DFT results

Within r2SCAN+D4, C20H10N2 in P-1 (at 6 GPa) (remark: doubtful: the cell isn't fully relaxed) is found to have a mh* (harmonic average over directions) of 2.048 mₑ.
rhombohedral KNbO3 in R3m was studied in r2SCAN+D3(BJ) (remark: doubtful), where its mh* (harmonic average over directions) equals 1.681 mₑ.
Dy2Si2O7 in C2/m was studied in r2SCAN meta-GGA (remark: doubtful), where its mh* (harmonic average over directions) equals 8.405 mₑ.
GaLiGeSe4 in I-4 was studied in GAM, where its mh* (harmonic average over directions) equals 0.562 mₑ.
Within r2SCAN+rVV10, SnGeSTe in Pm is found to have a mh* (harmonic average over directions) of 0.268 mₑ.
MnCoF6 in R-3 was studied in DFT (PBEsol) (remark: doubtful), where its mh* (harmonic average over directions) equals 2.705 mₑ.
Within HSE06 hybrid DFT, Y3GaO6 in R3 (remark: doubtful) is found to have a mh* (harmonic average over directions) of 2.798 mₑ.
Al2Mg2Se5 in P-3m1 was studied in GLLB-SC, where its mh* (harmonic average over directions) equals 0.746 mₑ.
Within r2SCAN meta-GGA, Si2C3 in C2/m is found to have a mh* (harmonic average over directions) of 0.404 mₑ.
C6HF2N3O6 in C2 (at 1.5 GPa) was studied in r2SCAN meta-GGA, where its mh* (harmonic average over directions) equals 3.391 mₑ.
Within DFT (PBEsol), Al5InNAs5 in Pmm2 is found to have a mh* (harmonic average over directions) of 0.254 mₑ, a VRH shear modulus G of 40.06 GPa, a VRH Young's modulus of 102.9 GPa, a νH of 0.285 and a theoretical Vickers hardness (Hv, empirical model) of 6.048 GPa.
C10H6Se2 in P-1 (lattice parameters set to C10H6S2 values) was studied in rVV10, where its mh* (harmonic average over directions) equals 1.765 mₑ.
C12H8N2O4 in P-1 (at 2 GPa) was studied in r2SCAN+D4 (remark: doubtful), where its mh* (harmonic average over directions) equals 5.344 mₑ.
Within r2SCAN meta-GGA, B2 SrS (at 3 GPa) is found to have a mh* (harmonic average over directions) of 0.431 mₑ.
TiAg2K2Se4 in C222 was studied in rSCAN, where its mh* (harmonic average over directions) equals 0.699 mₑ and its median energy of optical excitations equals 4.720 eV.
Within DFT (PBEsol), AlAgMo2O8 in P-3m1 (remark: doubtful) is found to have a mh* (harmonic average over directions) of 5.888 mₑ.
CaSbSe3 in R-3 was studied in r2SCAN+D3(BJ), where its mh* (harmonic average over directions) equals 1.281 mₑ.
Within DFT (PBEsol), Hf2TiSiO8 in P2/m is found to have a mh* (harmonic average over directions) of 1.847 mₑ.
ZnGaInO4 in R3m (+1% (10-10) biaxial strain) was studied in mBJ (remark: doubtful), where its mh* (harmonic average over directions) equals 1.755 mₑ.
Cd3STe2 in Imm2 (-2% biaxial strain in the (001) plane) was studied in WC (remark: doubtful), where its mh* (harmonic average over directions) equals 0.152 mₑ.
NaCa2BiO5 in Immm was studied in HSE06 hybrid DFT (remark: doubtful: two programs disagree under PBEsol), where its mh* (harmonic average over directions) equals 1.992 mₑ.
SnPb4STe4 in I4/mmm was studied in rSCAN, where its mh* (harmonic average over directions) equals 0.111 mₑ.
Within DFT (PBEsol), Sr2Ba2Se3Te in Pmmm ((001) biaxial strain, ε∥ = +2%, ε⊥ = 0) is found to have a mh* (harmonic average over directions) of 0.392 mₑ, an E(ε) − E(0) of 6.881 meV/atom and an average in-plane stress (tensile positive) of 1.723 GPa.
Within r2SCAN+D3(BJ), C6H6GaIO2 in P-1 (remark: doubtful) is found to have a mh* (harmonic average over directions) of 3.039 mₑ.
Within DFT-LDA, Al2Se5 in C2/m (at 1.5 GPa) is found to have a mh* (harmonic average over directions) of 0.725 mₑ.
LuKTe2 in P63/mmc was studied in DFT (PBEsol), where its mh* (harmonic average over directions) equals 0.334 mₑ, its VRH shear modulus G equals 18.88 GPa, its VRH Young's modulus equals 47.08 GPa, its elastic constant C11 equals 57.75 GPa and its elastic constant C12 equals 19.63 GPa.
ordered Cs0.5Na0.5Br in P4/nmm (-0.75% (001) biaxial strain) was studied in r2SCAN meta-GGA (remark: doubtful), where its mh* (harmonic average over directions) equals 1.306 mₑ.
Within PBEsol+D3(BJ), 2H-GaCuO2 in P63/mmc (remark: doubtful) is found to have a mh* (harmonic average over directions) of 3.394 mₑ.
PbBa2S3 in P-3m1 was studied in r2SCAN meta-GGA (remark: doubtful), where its mh* (harmonic average over directions) equals 0.558 mₑ.
Within r2SCAN meta-GGA, LaSH in P-6m2 is found to have a mh* (harmonic average over directions) of 0.466 mₑ, a VRH shear modulus G of 53.39 GPa, a VRH Young's modulus of 131.8 GPa, an elastic constant C11 of 167.7 GPa and an elastic constant C12 of 55.35 GPa.
Within DFT-LDA, SrZrTeO6 in P312 (at 9 GPa) (remark: doubtful) is found to have a mh* (harmonic average over directions) of 5.883 mₑ.
Within DFT (PBEsol), Al2LuLaO6 in R32 is found to have a mh* (harmonic average over directions) of 0.943 mₑ.